Computed values

formula  case  functional  remark  result
H/Si0.5Ge0.5(100)-(2×1) at a coverage of one H on each dimer atom  etch step (*Ge)GeH3 + *Ge-H → *Ge + *Ge + GeH4(g) (GeH4 leaving, with a neighbour's H; once the site has reacted with 2 H2), 1.22 nm² surface cell  transition-state theory on r²SCAN+rVV10  this method missed its lab check on barriers; one random arrangement of the alloy  log10 rate constant for passage through the transition state (s⁻¹, T = 25 °C) -13.4; log10 rate constant for passage through the transition state (s⁻¹, T = 250 °C) -1.7; log10 rate constant for passage through the transition state (s⁻¹, T = 600 °C) 4.5
2×2-reconstructed InN(0001) with N adatoms and H termination outside the reaction site  reaction SiH3* + H* → SiH4(g) (recombinative desorption) at an adatom and the nearest rest atom (N-SiH3 and In-H), 1.30 nm² surface cell  transition-state theory on rev-vdW-DF2//r²SCAN+rVV10  r2SCAN+rVV10 missed its lab check on barriers; the products lie above the transition state; the reference surface relaxed to a lower form  log10 of the rate coefficient for crossing the barrier, in s⁻¹, at 400 °C -6.1; log10 of the rate coefficient for crossing the barrier, in s⁻¹, at 550 °C -2.6; log10 of the rate coefficient for crossing the barrier, in s⁻¹, at 700 °C -0.2
SiO2(101) (α-cristobalite, 4.9 single silanols/nm²)  reaction Y-O-H* + AlMe3 → Y-O-AlMe2* + CH4 (next cycle's ligand exchange; following O-H* + YCp3 → O-Y(C5H5)2* + CpH and then O-Y(C5H5)2* + H2O → O-Y(C5H5)(OH)* + CpH and then O-Y(C5H5)(OH)* + H2O → O-Y(OH)2* + CpH; the grafted Y is bonded to three O and one OH of the surface), 1.63 nm² supercell  transition-state theory on rev-vdW-DF2//r²SCAN+rVV10  r2SCAN+rVV10 missed its lab check on barriers; a surface group had already gained or lost an atom, unlike in the equation; the starting fragment isn't quite the equation's  log10 surface reaction rate constant (s⁻¹, from the adsorbed state, 100 °C) -0.5; log10 surface reaction rate constant (s⁻¹, from the adsorbed state, 200 °C) 2.4; log10 surface reaction rate constant (s⁻¹, from the adsorbed state, 300 °C) 4.2; log10 surface reaction rate constant (s⁻¹, from the adsorbed state, 400 °C) 5.5
hydroxylated rutile-phase SnO2(110) bearing 4.7 terminal and 4.7 bridging OH groups per nm²  reaction O-H* + SnH4 → O-SnH3* + H2 (first ligand exchange), 1.29 nm² surface cell  transition-state theory on r²SCAN+rVV10  this method missed its lab check on barriers; sensitive to the slab's thickness  log10 k_ads→TS (k in s⁻¹) at 300 °C 4.2; log10 k_ads→TS (k in s⁻¹) at 400 °C 5.3
otherwise H-passivated Si(001)-2×1 surface with rebonded SB steps  reaction In(CH3)3(g) → In(CH3)2* + CH3* (dissociative adsorption) at two neighbouring rebonded atoms at a step's foot (bare Si and bare Si), 4.73 nm² surface cell  transition-state theory on HSE06-D3(BJ)//r²SCAN+rVV10  r2SCAN+rVV10 missed its lab check on barriers; a barrierless path may exist; a lower path may exist  log10 k_ads→TS (k in s⁻¹) at 1000 °C 11.1
otherwise clean GaAs(110)  reaction CH3* + H* → CH4(g) (recombinative desorption) at two bonded surface atoms (Al-CH3 and As-H), 1.35 nm² cell  transition-state theory on r²SCAN+rVV10  this method missed its lab check on barriers; a higher saddle may lie on the way  log10 of the rate coefficient for crossing the barrier, in s⁻¹, at 400 °C 2.6; log10 of the rate coefficient for crossing the barrier, in s⁻¹, at 550 °C 4.5; log10 of the rate coefficient for crossing the barrier, in s⁻¹, at 700 °C 5.8
H-terminated Ge(100)-(2×1) (one H per dimer atom)  etch step (*Ge)2(*GeH)GeH + H2O(g) → (*Ge)2GeH(OH) + *GeH2 (H2O breaking the Ge-Ge dimer bond), 1.28 nm² surface cell  transition-state theory on HSE06-D3(BJ)//r²SCAN+rVV10 with a ωB97M-V cluster correction  r2SCAN+rVV10 missed its lab check on barriers  log10 of the elementary-step rate constant in s⁻¹ from the adsorbed state at T = 25 °C -13.1; log10 of the elementary-step rate constant in s⁻¹ from the adsorbed state at T = 250 °C -2.5
bare wurtzite ZnO(10-10)  ligand transfer O* + PF5 → O-PF4* + F*, which hands F to a top Zn atom (originally bonded to 3 O), 1.34 nm² cell  transition-state theory on ωB97M-V//r²SCAN+rVV10  not checked against measurements  log10 k_ads→TS (s⁻¹) at 150 °C, adsorbed state as reactant 7.4; log10 k_ads→TS (s⁻¹) at 250 °C, adsorbed state as reactant 8.5; log10 k_ads→TS (s⁻¹) at 350 °C, adsorbed state as reactant 9.3
β-phase Si3N4(0001) at coverages of 6.0 NH2 nm⁻² and 6.0 NH nm⁻²  reaction N-H* + N-Ta(NMe2)4* → (N)2Ta(NMe2)3* + HNMe2 (later ligand exchange; following N-H* + Ta(NMe2)5 → N-Ta(NMe2)4* + HNMe2; the grafted Ta is bonded to one NH of the surface), 1.50 nm² supercell  transition-state theory on HSE06-D3(BJ)//r²SCAN+rVV10 with a ωB97M-V cluster correction  r2SCAN+rVV10 missed its lab check on barriers; may be largely strain  log_10 of the elementary rate constant k in s⁻¹ for passage over the barrier at T = 100 °C -7.9; log_10 of the elementary rate constant k in s⁻¹ for passage over the barrier at T = 200 °C -3.5; log_10 of the elementary rate constant k in s⁻¹ for passage over the barrier at T = 300 °C -0.7; log_10 of the elementary rate constant k in s⁻¹ for passage over the barrier at T = 400 °C 1.3
bare monoclinic HfO2(-111)  reaction AlMe2Cl → AlMeCl* + Me* (dissociative adsorption), 1.31 nm² cell  transition-state theory on RPBE//r²SCAN+rVV10  r2SCAN+rVV10 missed its lab check on barriers; a higher saddle may lie on the way; other bonds change too  log10 surface reaction rate constant (s⁻¹, from the adsorbed state, 100 °C) 1.3; log10 surface reaction rate constant (s⁻¹, from the adsorbed state, 200 °C) 3.7; log10 surface reaction rate constant (s⁻¹, from the adsorbed state, 300 °C) 5.3; log10 surface reaction rate constant (s⁻¹, from the adsorbed state, 400 °C) 6.4
clean (0001) surface of Ti  reaction NH3 → NH2* + H* (dissociative adsorption), 1.19 nm² surface cell  transition-state theory on RPBE//r²SCAN+rVV10  r2SCAN+rVV10 missed its lab check on barriers; its electronic state is in doubt; r2SCAN+rVV10's magnetism here may be an artefact  log10 k_ads→TS (k in s⁻¹) at 100 °C 6.2; log10 k_ads→TS (k in s⁻¹) at 200 °C 7.5; log10 k_ads→TS (k in s⁻¹) at 300 °C 8.3; log10 k_ads→TS (k in s⁻¹) at 400 °C 8.9
c(4×4)β reconstruction of clean AlAs(001)  reaction Ga(C2H5)3(g) → Ga(C2H5)2* + C2H5* (dissociative adsorption) at the two atoms of one dimer (bare As and bare As), central dimer of the block, 1.28 nm² surface cell  transition-state theory on rev-vdW-DF2//r²SCAN+rVV10  r2SCAN+rVV10 missed its lab check on barriers  log10 k_ads→TS (k in s⁻¹) at 400 °C 3.5; log10 k_ads→TS (k in s⁻¹) at 550 °C 5.1; log10 k_ads→TS (k in s⁻¹) at 700 °C 6.3